Simulation summary

With RPBE at r²SCAN's lattice, we obtain for F substituting for As in zinc blende gallium(III) arsenide (F-43m) (charge +2, C2v symmetry) a mean distance from F to 2 Ga neighbours (for the defect's F, 64-site cell, one k-point) of 2.114 Å.